When V_C close to the interface between nitrided SiO₂ and the polar faces of 4H-SiC (0.8 Å into the 4H-SiC from interface 2, the C face, (000-1), of 4H-SiC against nitrided SiO2, at a site bonded to 1 O + 3 Si) is calculated with r²SCAN (remark: one site in one model; a metastable level in HSE06; the same calculation in HSE06 missed its lab check), the trap energy ET − EV for the +1/0 transition, with EV of 4H-SiC is 0.44 eV.